At the HSEsol level, Mg3Pd4Cd2 (P-3m1) (on the lattice of Mg3Pd4In2) shows a calculated band gap of 0.00 eV.
According to HSE06, PdFe5B2 (Immm, no. 71) (remark: doubtful: it relaxed to a cell whose proportions differ from the given one's by over 8%) has a calculated band gap of 0.00 eV.
According to PBEsol+DMFT, Mg2Nb2Sc (I4/mmm, no. 139) (on the lattice of Mg2Hf2Sc) has a calculated band gap of 0.00 eV.
According to HSE06, In2Si2O7 (C2/m, no. 12) (-0.8% uniaxial strain along [001]) has a calculated band gap of 4.75 eV.
According to r2SCAN, Sr2Pd4ZnGe3 (P-4m2) has a calculated band gap of 0.00 eV.
According to LDA, Li2Ba7Cd2P12O40 (P-1, no. 2) has a calculated band gap of 3.87 eV.
At the evGW0@PBEsol level, Ba4Zn2PNAs2 (Pm, no. 6) (remark: doubtful: the step to a band edge, which was taken from another method's bands, may not hold here) shows a calculated band gap of 1.13 eV.
At the LDA level, Mn3Fe2Co2 (R3m, no. 160) shows a calculated band gap of 0.00 eV.
According to HSE06, Si4Ge3Sn (Amm2, no. 38) (at 1 GPa) has a calculated band gap of 0.50 eV.
According to r2SCAN+D3(BJ), Zn2In2S5 (R3m, no. 160) has a calculated band gap of 0.41 eV. When it is measured, the band gap is 2.65 eV (IIIa, 77 K, direct, E perpendicular to c, reflection).
At the GLLB-SC level, AgAuZnSiS4 (I-4) shows a calculated band gap of 1.89 eV.
At the r2SCAN level, V4CoSe8 (C2/m, no. 12) (on the lattice of Ti4CoSe8) shows a calculated band gap of 0.00 eV.